When the reaction Ge-Se + NH3 → Ge-NH2 + H-Se of one molecule with one Ge-Se bond in glassy GeSe2 (a single typical 2.38 Å bond between the attacked Ge (bound to 4 Se) and the leaving Se (bound to 2 Ge, bond angle 80°)) is calculated with transition-state theory on r2SCAN+rVV10 (remark: not checked against measurements; a learned potential made the glass; a higher saddle may lie on the way; no tunnelling or back reaction), the log10 of the prefactor in s⁻¹ (including the zero-point term, 25 °C) is 12.8, the log10 of the rate constant in s⁻¹ (once the molecule is beside the bond, 400 °C) is 0.5, the log10 of the rate per bond in s⁻¹ (in equilibrium with the gas at 1 bar, 400 °C) is -1.7, the log10 of the prefactor in s⁻¹ (including the zero-point term, 400 °C) is 11.8, the log10 of the rate constant in s⁻¹ (once the molecule is beside the bond, 900 °C) is 5.0 and the log10 of the rate per bond in s⁻¹ (in equilibrium with the gas at 1 bar, 900 °C) is 1.6.
We ran transition-state theory on r2SCAN+rVV10 on the reaction Ta-N + H2S → Ta-SH + H-N of one molecule with one Ta-N bond in glassy Ta3N5 (for one 2.09 Å bond chosen as representative, with 5 N around the Ta under attack and 4 Ta around the leaving N, at 97°, 99° and 148° to the bond) (remark: not checked against measurements; a learned potential made the glass; other bonds change too; the attacked bond doesn't fully break; no tunnelling or back reaction) and found that its log10 of the prefactor in s⁻¹ (including the zero-point term, 25 °C) is 13.3, its log10 of the prefactor in s⁻¹ (including the zero-point term, 400 °C) is 13.2 and its log10 of the prefactor in s⁻¹ (including the zero-point term, 900 °C) is 13.2.
We ran transition-state theory on r2SCAN+rVV10 on the reaction Ge-Ge + H2O → Ge-OH + H-Ge of one molecule with one Ge-Ge bond in glassy GeSe (representative site, bond length 2.47 Å, first shell of attacked Ge: 2 Se + 2 Ge, first shell of leaving Ge: 2 Se + 2 Ge at 91°, 102°, 151° to the bond) (remark: not checked against measurements; a learned potential made the glass; no tunnelling or back reaction) and found that its log10 of the prefactor in s⁻¹ (including the zero-point term, 25 °C) is 14.5, its log10 of the rate constant in s⁻¹ (once the molecule is beside the bond, 400 °C) is -5.0, its log10 of the rate per bond in s⁻¹ (in equilibrium with the gas at 1 bar, 400 °C) is -8.5, its log10 of the prefactor in s⁻¹ (including the zero-point term, 400 °C) is 13.1, its log10 of the rate constant in s⁻¹ (once the molecule is beside the bond, 900 °C) is 2.3 and its log10 of the rate per bond in s⁻¹ (in equilibrium with the gas at 1 bar, 900 °C) is -2.5.